Calculated properties

rhombohedral EuRbCs2Cl6 (R-3m, no. 166) by r2SCAN+rVV10 → net magnetization 0.6 Bohr magnetons per atom
cubic WNbSr2O6 (Fm-3m, no. 225) by r2SCAN+U → net magnetization 0.0 Bohr magnetons per atom
Ti2CoIr2AgAl2 (P-4m2) by r²SCAN → net magnetization 0.0 Bohr magnetons per atom
monoclinic Np2FrO7 (P2/m, no. 10) by r²SCAN → net magnetization 0.0 Bohr magnetons per atom
monoclinic CrCe2Na3S6 (C2/m, no. 12) by r²SCAN → net magnetization 0.4 Bohr magnetons per atom
Mg2ScWO6 (P1) by r2SCAN+U → net magnetization 0.0 Bohr magnetons per atom
hexagonal MnZr3Hf3Sb2 (P-62m, no. 189) by r²SCAN → net magnetization 0.0 Bohr magnetons per atom
RbAgRuCl6 (C2) by r2SCAN+rVV10 → net magnetization 0.2 Bohr magnetons per atom
rhombohedral UIn2TlI6 (R3, no. 146) by r2SCAN+U → net magnetization 0.3 Bohr magnetons per atom
tetragonal InCo4 (I4/m, no. 87) by r²SCAN → net magnetization 1.4 Bohr magnetons per atom
tetragonal iron orthogermanate (Fe2GeO4) (I41/a, no. 88) by r2SCAN+U → net magnetization 0.0 Bohr magnetons per atom
orthorhombic CrZrGe2 (Pbam, no. 55) by r²SCAN → net magnetization 0.0 Bohr magnetons per atom
cubic Sn4Co4La3 (I-43m, no. 217) by r²SCAN → net magnetization 0.0 Bohr magnetons per atom
tetragonal MnFr2I5 (I4mm, no. 107) by r2SCAN+U+rVV10 → net magnetization 0.5 Bohr magnetons per atom
orthorhombic CoCrB (Pnma, no. 62) by r²SCAN → net magnetization 0.0 Bohr magnetons per atom
hexagonal Fe2La2I (P63/mmc, no. 194) by r2SCAN+rVV10 → net magnetization 0.0 Bohr magnetons per atom
cubic Ga12Mn (Im-3m, no. 229) by r²SCAN → net magnetization 0.0 Bohr magnetons per atom
orthorhombic CuNpCsPo3 (Cmcm, no. 63) by r2SCAN+rVV10 → net magnetization 0.0 Bohr magnetons per atom
Hf4Fe7Ge6 (Im-3m) by r²SCAN → net magnetization 0.0 Bohr magnetons per atom
Zr6CrAs2 (P-62m) by r²SCAN → net magnetization 0.3 Bohr magnetons per atom
cubic CdCa3N (Pm-3m, no. 221) by r²SCAN → net magnetization 0.0 Bohr magnetons per atom
Cs2LaCeS4 (P-3m1) by r2SCAN+rVV10 → net magnetization 0.1 Bohr magnetons per atom
Hf3TeBr7 (Cm) by r2SCAN+rVV10 → net magnetization 0.0 Bohr magnetons per atom
monoclinic Pt2Fe (C2/m, no. 12) by r²SCAN → net magnetization 1.3 Bohr magnetons per atom